DFT results

At the PET-OMat-S (machine-learned potential) level, cubic RhIrTa₆ (space group #200) shows an energy of mixing from Ta3Ir and Ta3Rh in the Pm-3n structure of -0.578 meV/atom.